First-principles data

When the transition state in the aqueous oxidation of the Ge-Si bond of GeH3-SiH3 (a cluster model of SiGe) by H2SO5 (3 further explicit waters, etchant at 1 mol/L, its parts already together, one-step oxidation; at this point: Ge-O forms, Si-O forms, Ge-Si breaks, O-O breaks and 2 H transfers) is calculated with ωB97M-V/SMD//B3LYP-D4, the Wiberg bond order between the central Ge and the leaving Si is 0.76, the partial charge on the central Ge from IAO population analysis is 0.18 e, the IAO charge on the leaving Si is 0.63 e and the Wiberg index for the partially formed Ge-O bond is 0.14.